Calculated properties

FePtAl2 intermetallic in No. 123, (101) surface; DFT-r2SCAN; surface energy per unit area: 1.93 J m⁻²
Ta2Nb6B in Cmcm, (151) surface; DFT-r2SCAN; surface energy per unit area: 2.57 J m⁻²
cubic SrGeO3, temperature: 300, bands: hse06, carriers: electrons, doping: 19; phonons at Γ and the response to a field (r2SCAN); static dielectric constant εs (AMSET input): 20.4; effective polar phonon frequency in energy units: 71 meV
GaSeCl in No. 58; HSE06+D3; calculated smallest direct gap: 3.76 eV; ρ: 4.16 g cm⁻³; ΔE vs. competing phases: -33 meV/atom [expt.: GaSeCl (phase not stated): density 3.54 g/cm³]
radium niobium oxide RaNbO3 in No. 221; DFT-r2SCAN (remark: the magnetic order is undecided); largest atomic magnetic moment: 0.07 μ_B; spontaneous magnetization: 0.02 T; spin polarization ratio at the Fermi energy (absolute value): 3 %; lowest energy among non-FM spin configurations, referenced to FM: 1 meV per magnetic atom
Mg3Ta6O11 in P-3m1; first-order quasi-harmonic phonons in HSE06 (with r2SCAN's k-mesh correction); V(300 K) from first-order QHA with HSE06: 11.87 Å³/atom; HSE06 share of the thermal expansion from γ > 0 modes offset by γ < 0 modes at 300 K: 0.00 %
SrCu3Ge4O12 in No. 204; r2SCAN+U; ρ: 6.60 g cm⁻³; ΔE vs. competing phases: 45 meV/atom
NiHf3Se6 in P63cm; r2SCAN+rVV10, without spin-orbit coupling, at 300 K; electron density-of-states effective mass: 1.33 m_0; hole density-of-states effective mass: 0.71 m_0
rutile CuF2 in No. 136; DFT-r2SCAN; magnetic moment per atom: 0.33 μB/atom
ZnBeSiO4 in R-3, (10-11) surface; DFT-r2SCAN; surface energy per unit area: 1.09 J m⁻²
Al4As2S3 in No. 9; r2SCAN+rVV10; formation energy per atom: -0.94 eV atom⁻¹
ruthenium titanium germanide Ru2TiGe in No. 194; r2SCAN+rVV10; formation energy per atom: -0.33 eV atom⁻¹
Zr4Ti4Re intermetallic in No. 146; DFT-r2SCAN; ρ: 7.00 g cm⁻³; ΔE vs. competing phases: 74 meV/atom; cohesion energy: 5.50 eV atom⁻¹; total DOS at the Fermi energy: 1.06 per eV per atom
Nb4O3N in Pm-3m; DFT-r2SCAN; largest atomic magnetic moment: 0.91 μ_B; spontaneous magnetization: 0.01 T; spin polarization ratio at the Fermi energy (absolute value): 25 %; lowest energy among non-FM spin configurations, referenced to FM: 102 meV per magnetic atom
magnesium germanide MgGe in No. 123, (100) surface; DFT-r2SCAN; work function φ: 3.92 eV
ScSnSbO6 in Cmmm, temperature: 300; Boltzmann equation in r2SCAN; isotropic average of the lattice thermal conductivity tensor at 300 K (Boltzmann transport, r2SCAN meta-GGA): 26.38 W/(m·K); smallest eigenvalue of the κL tensor at 300 K (r2SCAN-BTE): 14.61 W/(m·K); lattice thermal conductivity anisotropy ratio κ_max/κ_min at 300 K (BTE, r2SCAN): 2.91; average phonon linewidth-to-frequency ratio at 300 K from the Boltzmann transport equation with r2SCAN: 0.90 %; fraction of the phonon thermal conductivity carried by interband tunneling at 300 K (r2SCAN BTE): 2.00 %
RhNbO4 in I41md; DFT-r2SCAN; optical dielectric constant calculated with r2SCAN: 8.63
tantalum molybdenum nitride TaMoN2 in No. 187; DFT-r2SCAN; magnetic moment per atom: 0.00 μB/atom
NbNF2 in I4cm; DFT-r2SCAN; ρ: 3.57 g cm⁻³; ΔE vs. competing phases: 251 meV/atom; cohesion energy: 5.43 eV atom⁻¹
ordered Mg0.5Hg0.5S in No. 115; DFT-r2SCAN; volume: 24.2 Å³/atom
gadolinium aluminum niobium oxide GdAlNb2O6 in No. 5; DFT-HSE06; calculated bandgap energy: 2.41 eV
V2IClF4 in No. 51; r2SCAN+U+rVV10; K0: 34 GPa
Hf3CN in No. 70; DFT-r2SCAN; volume: 14.3 Å³/atom
LaZnO in R-3m; DFT-r2SCAN; shear modulus μ: 28 GPa; Young's modulus (Y): 74 GPa